HSE06 ΔSCF on r2SCAN+rVV10 geometries run on pristine (-111) facet of m-ZrO2, surface Zr atom (bonded to 6 O, and to O of the adsorbate; 1.3 Å below the adsorbate-free surface's top heavy atom) beside intact adsorbed iPrOH, coverage 0.75 × 10¹⁴ cm⁻² (remark: its lab check passed, but had no case like this; less sure for a transition metal in a compound) finished: EB(Zr 3d5/2) − EB(substrate Zr 3d5/2) = 0.06 eV